First-principles data

Q: What does LDA give for TiSn (space group I4/mmm)?
A: The mean atomic volume is 20.5 Å3/atom.

Task: estimate the rev-vdW-DF2 result for gamma-indium monoselenide (pressure: 3 GPa).
Answer: lowest zone-centre optic mode frequency (negative when imaginary) 40.01 cm^-1

Q: What does AM05 give for L10 PtNi (space group P4/mmm)?
A: The mean atomic volume is 12.8 Å3/atom.

Q: What does PBEsol give for ordered Cd0.25Mg0.5Zn0.25Se0.25Te0.75 (space group Amm2)?
A: The bulk modulus B_0 is 41 GPa.

Task: estimate the r²SCAN+rVV10 result for PbZr2O2 (space group I4/mmm).
Answer: mean atomic volume 16.1 Å3/atom

Task: estimate the PBEsol+SOC result for GaCuPtMg (space group F-43m) (remark: without LO-TO splitting).
Answer: highest-frequency Γ mode without LO–TO splitting 299 cm^-1

Q: What does r²SCAN give for MoTiSi2C4 (space group P3m1) (pressure: 8 GPa) (remark: without LO-TO splitting)?
A: The highest-frequency Γ mode without LO–TO splitting is 814 cm^-1.

Q: What does HSE06 give for Sc3YP4 (space group Pm-3m) (remark: doubtful: it includes the strain energy of another functional's geometry)?
A: The formation enthalpy is -1.69 eV atom⁻¹.

Q: What does GFN1-xTB (tight binding) give for WNbSe4 (space group P2/m)?
A: The near-Fermi-level density of states (DOS, window half-width ≈ 0.2 eV) is 0.818 states/eV per atom, the polycrystalline shear modulus in the Voigt-Reuss-Hill approximation is 29.34 GPa, the Hill Young's modulus E_H is 73.00 GPa and the isotropic Poisson ratio (VRH) is 0.244.

Task: estimate the r²SCAN+rVV10 result for Na2RuI6 (space group R-3).
Answer: c44 7.55 GPa, largest single-site spin moment (m_max) 1.496 μ_B and isotropic Poisson ratio (VRH) 0.285

Q: What does r²SCAN+D3(BJ)-ATM give for ScNa2PS4 (space group P2/m)?
A: The formation enthalpy is -1.32 eV atom⁻¹.

Task: estimate the r²SCAN result for β-germanium nitride (space group P63/m) (applied [1-100]–[11-20] shear of +3.6%).
Answer: energy relative to the unstrained structure 3.899 meV/atom and shear stress 2.827 GPa

Q: What does mBEEF give for CsCl-type cobalt aluminide?
A: The mean atomic volume is 11.1 Å3/atom.

Q: What does Stillinger-Weber (force field) give for ordered Cd0.75Zn0.25Te0.75S0.25 (space group Pmm2) (+1% [001] uniaxial strain)?
A: The mean atomic volume is 30.1 Å3/atom.

Task: estimate the PBEsol result for ordered CsK0.5Rb0.5AgSb (space group Pm).
Answer: bulk modulus B_0 17 GPa

Q: What does SCAN give for ordered RbIn0.5Al0.5S2 (space group P2/m)?
A: The directional harmonic mean hole mass ⟨1/m_h*⟩⁻¹ is 0.771 m_e.

Task: estimate the LDA result for AgTi2ZrN (space group P4/mmm).
Answer: c33 368.5 GPa, c44 66.69 GPa, isotropic Poisson ratio (VRH) 0.294, polycrystalline P-wave velocity 6.572 km/s, v_t (polycrystal) 3.547 km/s and θ_D from elastic constants 481.9 K

Task: estimate the HSE06 result for BaSeBr (space group Immm) (constrained to the BaSeI lattice).
Answer: calculated electronic band gap 2.98 eV

Task: estimate the PBEsol result for ordered Mg0.5Zn0.5Se0.75Te0.25 (space group Cm) (remark: doubtful).
Answer: static dielectric constant ε_0 9.3

Q: What does PBEsol give for AlMo4C2As (space group P-6m2)?
A: The bulk modulus B_0 is 209 GPa.

Task: estimate the r²SCANh result for TaTlBa2O6 (space group Fm-3m) (-0.8% [001] uniaxial strain).
Answer: calculated electronic band gap 3.82 eV

Task: estimate the PBE0@PBE result for aluminum arsenide (pressure: 4.5 GPa).
Answer: calculated electronic band gap 2.64 eV
When AlAs (zincblende, F-43m) at ambient pressure is measured, the band gap is 2.15 eV (300 K, indirect).

Task: estimate the TM result for Mo3AsP2 (space group R32).
Answer: mean atomic volume 14.8 Å3/atom

Q: What does r²SCAN give for Zr2Ir3Cd2 (space group R-3m)?
A: The mean atomic volume is 18.9 Å3/atom.